formula; system; functional; remark; lattice constant (fixed at the lone layer's) [Å]; electrostatic potential step (vacuum above minus below) [mV]; out-of-plane 2D polarization (positive upward) [pC/m]
WS2 (4 ML, layer sequence AbA BcB CbC BcB); stacking listed bottom to top, anions in uppercase; LDA; not checked against measurements; 3.131; -79.3; -0.702